Simulation summary

Task: estimate the r²SCAN result for a periodically ordered alloy containing 1 Zn_W per 16 W lattice sites in tungsten in Im3̄m, #229 (W₁₅Zn cell in Pm-3m, no net charge, uniaxial-stress tension in [100], other stress components zero).
Answer: distance between the W-W neighbours that the load stretches most (at 0% tensile strain) 3.176 Å, distance between the W-W neighbours that the load stretches most (at 1% tensile strain) 3.210 Å, distance between the W-W neighbours that the load stretches most (at 2.5% tensile strain) 3.263 Å, distance between the W-W neighbours that the load stretches most (at 5% tensile strain) 3.351 Å, distance between the W-W neighbours that the load stretches most (at 7.5% tensile strain) 3.440 Å and distance between the W-W neighbours that the load stretches most (at 10% tensile strain) 3.528 Å